Calculated properties

When bulk AlAs (F-43m) is measured, the band gap is 2.16 eV (approximate). HSEsol gives the (110) surface of zinc-blende AlAs (space group F-43m) (10.1 Å film) a theoretical band gap of 1.4 eV.
GW (G₀W₀@PBE) predicts that Sn₂Si₂SSe₇ (space group P1, triclinic) has a theoretical band gap of 2.7 eV.
DFT (r2SCAN) predicts that the (100) face of ordered In₀.₇₅Ga₀.₂₅Te (space group I4̄2m, tetragonal) (t_film = 8.2 Å) has a theoretical band gap of 0.5 eV.
In the lab, bulk GaSb (zincblende, F-43m) shows a band gap of 0.73 eV (300 K). rev-vdW-DF2 gives the (110) face of zinc-blende GaSb (t_film = 8.8 Å) a theoretical band gap of 0.5 eV.